First-principles data

r2SCAN gives AlCo3Zr2(11-22) (space group P63/mmc) a surface energy of 2.16 J/m2.

r2SCAN gives Re3VSc2(10-11) (space group R-3m) a surface energy of 2.78 J/m2.

r2SCAN predicts that rhombohedral perovskite AlLaO3(01-18) has a surface energy of 1.59 J/m2.

r2SCAN gives Co4WZr(331) (space group F-43m) a surface energy of 2.71 J/m2.

r2SCAN predicts that the (111) surface of Ni4Ga2AlSi4P (space group P-42m) (no spin) has a surface energy of 1.23 J/m2.

r2SCAN+rVV10 gives the (201) surface of K3BiTe3 (space group P213) a surface energy of 0.33 J/m2.

r2SCAN+rVV10 predicts that InBiBa2Se5(010) (space group Pnma) has a surface energy of 0.44 J/m2.

r2SCAN predicts that MoTi2Si(331) (space group F-43m) has a surface energy of 1.96 J/m2.

r2SCAN predicts that ordered Sr0.5Ca0.5Ni2(331) (space group F-43m) has a surface energy of 1.01 J/m2.

r2SCAN predicts that Cu4La4O4SeS3(112) (space group P4mm) has a surface energy of 0.65 J/m2.

r2SCAN predicts that GaZnCuSe3(51-2) (space group Cm) has a surface energy of 0.44 J/m2.

r2SCAN predicts that the (331) surface of MnIrTe (space group F-43m) has a surface energy of 0.94 J/m2.

r2SCAN+rVV10 predicts that Cd3HgTeSe3(10-11) (space group R3m) has a surface energy of 0.37 J/m2.

r2SCAN gives Hf4Ge3(211) (space group I-43d) a surface energy of 1.90 J/m2.

r2SCAN predicts that Zr5MgCe2N10(102) (space group Cm) (remark: may be polar) has a surface energy of 1.72 J/m2.

r2SCAN+rVV10 gives the (210) surface of LiMg2Hg2AlS6 (space group P1) a surface energy of 0.57 J/m2.

r2SCAN gives the (12-32) surface of CoNiSi2 (space group R3) (no spin) a surface energy of 1.55 J/m2.

r2SCAN+rVV10 gives the (110) surface of ZnGa2Cl4 (space group P21/c) a surface energy of 0.15 J/m2.

r2SCAN predicts that NbGaBa2O6(210) (space group Fm-3m) has a surface energy of 1.15 J/m2.

r2SCAN gives W6MgO12(3-1-21) (space group R-3) a surface energy of 1.67 J/m2.

r2SCAN predicts that AlNiAu2(001) (space group P4mm) (spin-paired calculation) has a surface energy of 1.05 J/m2.

r2SCAN predicts that Ca3Ba2Si2N6(001) (space group C2/m) has a surface energy of 0.72 J/m2.

r2SCAN+rVV10 gives ordered Pd2In0.5Al0.5(001) (space group Pmn21) a surface energy of 1.78 J/m2.

r2SCAN gives AlAuLi(331) (space group F-43m) a surface energy of 0.64 J/m2.

r2SCAN predicts that Ti2Sc4C5(20-1) (space group C2/m) has a surface energy of 1.55 J/m2.

r2SCAN gives Au2Ti9Si2C4N2(0001) (space group R-3m) a surface energy of 0.87 J/m2.

r2SCAN predicts that Cu4Y3Si4(114) (space group Immm) has a surface energy of 1.51 J/m2.

r2SCAN+rVV10 predicts that YSi3(150) (space group Cmcm) has a surface energy of 1.07 J/m2.

r2SCAN gives BiInB2O6(10-14) (space group R-3) a surface energy of 0.60 J/m2.

r2SCAN+rVV10 predicts that the (110) surface of Ba5Ru2O9(O2) (space group C2/c) has a surface energy of 0.97 J/m2.

r2SCAN predicts that V2Cr2Tl3KCl10F2(1-10) (space group P1) has a surface energy of 0.10 J/m2.

r2SCAN gives Ti4Ni7MgO16(11-23) (space group R-3m) (remark: may be polar) a surface energy of 1.74 J/m2.